First-principles data

ZrMnGe [Pnma], (010) surface, 3.7 Å film by PBEsol+SOC → near-Fermi-level density of states (DOS, window half-width ≈ 0.2 eV) 0.984 states/eV per atom, largest on-site spin moment 3.169 μB, highest atom-resolved orbital moment m$_L$ in absolute value 0.016 μB
monoclinic Pb$_3$S$_2$Se [P2$_1$/m], (010) facet, d$_{slab}$ = 6.0 Å by DFT-PBEsol → calculated min. direct gap 1.385 eV
orthorhombic Ru$_5$AuGa$_6$ [Immm], (001) facet, d$_{slab}$ = 12.7 Å by DFT-r2SCAN → surface energy per unit area 1.87 J/m2
cubic BaCd [Pm-3m], (110) facet, d$_{slab}$ = 11.7 Å by TASK → WF 1.87 eV
rhombohedral Mg$_3$Au$_2$Ag$_2$ [R-3m], (0001) facet, d$_{slab}$ = 13.4 Å by HISS (remark: doubtful: it includes the strain energy of another functional's geometry) → surface energy per unit area 0.93 J/m2
In3Ga3SSe5, sheet by r²SCAN+rVV10 (remark: doubtful) → ionization potential 6.08 eV
Hf$_2$AlC MAX phase, (11-20) facet, d$_{slab}$ = 4.9 Å by DFT-HSE06 → calculated bandgap 0.00 eV
tetragonal Ca$_4$ZnAl [P4/mmm], neutral Al on the Ca site ($\mathrm{Al_{Ca}}$) (4-fold site), supercell size: 24 atoms by DFT-r2SCAN → average nearest-neighbor outward relaxation at the defect site -0.671 Å, max. displacement of host atoms 0.675 Å
C40 niobium disilicide, (11-20) facet, d$_{slab}$ = 8.7 Å by DFT-PBEsol → surface energy per unit area 2.27 J/m2
hexagonal Hf$_2$Zr$_7$ [P-62m], Nb on the Hf site ($\mathrm{Nb_{Hf}}$), 1 in every 6 substituted by DFT-PBEsol → ΔE$_{sub}$ 0.41 eV
trigonal SiBi$_4$Se$_7$ [P-3m1], Ge on the Bi site ($\mathrm{Ge_{Bi}}$) (site 1 of 2), 1 in every 12 substituted by PET-OMat-S (machine-learned potential) (remark: doubtful: it includes the strain energy of another functional's geometry) → ΔE$_{sub}$ 0.24 eV
tetragonal MgLa$_3$Ce$_3$Sn [P-4m2] by MS0 (remark: doubtful: the cell and its end members may not have kept one structure) → mixing enthalpy with respect to P4/mmm MgLa$_6$Sn and P4/mmm MgCe$_6$Sn 34.58 meV/atom
Zn3V2O8 [Cmce], Fe substituting for Zn (site 1 of 2), 1 in 6 by mTASK → total magnetic moment per cell 4 μB, largest on-site spin moment 3.757 μB
monoclinic ordered Mg$_{0.25}$Zn$_{0.75}$S$_{0.5}$Te$_{0.5}$ [Pm], Se on the S site ($\mathrm{Se_{S}}$) (next to 1 Mg and 3 Zn), 1 in every 8 substituted by r²SCAN+SOC (remark: doubtful: it includes the strain energy of another functional's geometry) → ΔE$_{sub}$ 0.21 eV
ErCo2Si2 (100) surface [I4/mmm, tetragonal], film thickness 3.8 Å by DFT-PBEsol → total magnetic moment per atom 0.52 μB per atom
tetragonal Mg$_4$LaIr$_2$ [P4$_2$/mnm], (100) facet, d$_{slab}$ = 4.2 Å by PET-MAD-S 1.6 (machine-learned potential) → surface energy per unit area 1.28 J/m2
cubic strontium metasilicate (SrSiO$_3$) [Pm-3m], La on the Sr site ($\mathrm{La_{Sr}}$), 1 in every 8 substituted by DFT-r2SCAN → calculated largest eigenvalue gap in the neighborhood of the Fermi level 3.443 eV, calculated energy of the lowest unoccupied state relative to the highest occupied state 0.000 eV
monoclinic KLiCd$_3$O$_4$ [Cm], S on the O site ($\mathrm{S_{O}}$) (site 1 of 4), 1 in every 12 substituted by mBJ → calculated largest eigenvalue gap in the neighborhood of the Fermi level 2.377 eV, calculated energy of the lowest unoccupied state relative to the highest occupied state 2.377 eV
rhombohedral AcCuF$_6$ [R-3m], (11-20) facet, d$_{slab}$ = 3.6 Å by DFT-r2SCAN → ionization potential 8.81 eV
TiRuPtAl [P4mm], (110) surface, 4.4 Å film by DFT-PBEsol → near-Fermi-level density of states (DOS, window half-width ≈ 0.2 eV) 0.685 states/eV per atom
tetragonal Ir$_8$Cu [I4/mmm], (100) facet, d$_{slab}$ = 16.2 Å by r²SCAN+SOC → near-Fermi-level density of states (DOS, window half-width ≈ 0.2 eV) 1.156 states/eV per atom
orthorhombic TiIrGe [Pnma], neutral Ge vacancy ($\mathrm{V_{Ge}}$), supercell size: 24 atoms by DFT-HSE06 → near-Fermi-level density of states (DOS, window half-width ≈ 0.4 eV) 0.363 states/eV per atom
orthorhombic copper(I) dicyanamide (CuC$_2$N$_3$) [Cmcm], Fe on the Cu site ($\mathrm{Fe_{Cu}}$), 1 in every 6 substituted by HSE06+D3(BJ) → calculated energy of the lowest unoccupied state relative to the highest occupied state 1.301 eV
tetragonal Ni$_2$GaSi [P4/mmm] by DFT-PBEsol → lowest Γ-point phonon frequency excluding acoustic modes (imaginary reported as negative) 125.1 cm^-1